w-AlN, defect pair of a scandium-on-aluminum substitution and a zirconium-on-aluminum substitution, charge 0, spin 1/2, about C1 symmetry, nucleus: Al with 4 N at 1.88 to 1.89 Å, 3.2 Å from the atom with the most spin / HSE06 (remark: the isotropic part lacks core polarization) / principal ²⁷Al hyperfine coupling of smallest magnitude 15.3 MHz / principal ²⁷Al hyperfine coupling of second-largest magnitude 15.6 MHz / largest-magnitude principal component of A(²⁷Al) 17.7 MHz